Computed values

According to DFT (LDA), silicon-site gallium in CoPdSi in P4/nmm (1-in-8 replacement) (remark: doubtful) has a spin polarisation near the Fermi level of -31.19 % and a net spin moment of the cell of 3.392 μB.
According to hybrid DFT (HSE06), a (110) slab of Ta₃Nb₄Mn in P4/mmm (4.5 Å thick film) has a spin polarisation near the Fermi level of 0.90 % and a largest spin moment on one atom of 3.944 μB.
According to DFT (r2SCAN), a (111) slab of Ir₃Rh (t ≈ 9 Å, outermost Rh atoms replaced with Fe) has a spin polarisation near the Fermi level of 4.95 % and a largest spin moment on one atom of 3.454 μB.
According to DFT (r2SCAN), a (110) slab of Sn₃AsTe₂ (about 12 Å thick, orientation given in the ordered crystal's axes, with titanium in place of the outermost tin) has a spin polarisation near the Fermi level of 51.58 % and a largest spin moment on one atom of 1.294 μB.
According to hybrid DFT (HSE06), a (101) slab of CaMnSb₂ in P4/nmm (4.0 Å thick film) (remark: not the ground state; doubtful) has a spin polarisation near the Fermi level of -71.09 %.
According to BEEF-vdW, a (112̄0) slab of DyCd₂ in P6/mmm (4.9 Å thick film) has a spin polarisation near the Fermi level of -55.44 % and a largest spin moment on one atom of 4.446 μB.
According to DFT-PBEsol, a (010) slab of CoCu₇ in P2₁/m (5.0 Å thick film) (remark: doubtful) has a spin polarisation near the Fermi level of -37.26 %.
According to DFT-PBEsol, a (100) slab of TiVGe in Pnma (6.6 Å thick film) has a spin polarisation near the Fermi level of 8.44 % and a largest spin moment on one atom of 1.522 μB.
According to hybrid DFT (HSE06), the neutral cobalt vacancy in Nb₂Co₃Cu in R3̄m (calculated in a cell of 24 atoms) has a spin polarisation near the Fermi level of 4.38 % and a largest spin moment on one atom of 2.045 μB.
At the HISS level, titanium-site manganese (site 1 of 2) in Ti₃Pt₂PdZn₂Al in Amm2 (11.1% Mn-doped) shows a spin polarisation near the Fermi level of -10.14 %, a net spin moment of the cell of 2.498 μB and a largest spin moment on one atom of 4.433 μB.
According to DFT-PBEsol, gallium-site zinc in Ti₆Ga₂C in Fm3̄m (1-in-8 replacement) (remark: doubtful: the average over energy may be far from the value at the Fermi level itself, and can even change the other way) has a spin polarisation near the Fermi level of -1.16 %.
According to hybrid DFT (HSE06), In substituting for V (site 3 of 3) in V5S8 in C2/m (1 in 10) has a spin polarisation near the Fermi level of 98.92 %, a net spin moment of the cell of 16 μB and a largest spin moment on one atom of 1.905 μB.
According to DFT (LDA), the (101) surface of CaFe2Si2 in I4/mmm (3.6 Å film) (remark: doubtful) has a spin polarisation near the Fermi level of -13.35 %.
At the N12 level, a (101) slab of Sc₃RhCo₂ in P4/mmm (11.8 Å thick film) shows a spin polarisation near the Fermi level of 14.41 % and a largest spin moment on one atom of 1.140 μB.
At the DFT (r2SCAN) level, palladium-site cobalt (next to 12 Pd) in CaPd₇ in Fm3̄m (1-in-28 replacement) (remark: doubtful) shows a spin polarisation near the Fermi level of -24.25 % and a net spin moment of the cell of 7.7 μB.
At the DFT-PBEsol level, iron-site beryllium in Heusler MnFe₂Si (12.5% Be-doped) (remark: doubtful: the average over energy may be far from the value at the Fermi level itself, and can even change the other way) shows a spin polarisation near the Fermi level of 76.00 %.